Computed values

O vacancy with added H near the amorphous HfO2/amorphous Al2O3 interface (in the amorphous Al2O3, 0.1 Å away from interface 1) was studied in TASK (remark: one site in one model; shallow levels aren't counted; the passivant doesn't stay bonded at the defect; its depth differs with its charge), where its most stable defect charge state with the Fermi energy at the amorphous HfO2 valence-band edge equals 3 e and its thermodynamically stable charge state for E_F at the a-HfO2 CBM equals -1 e.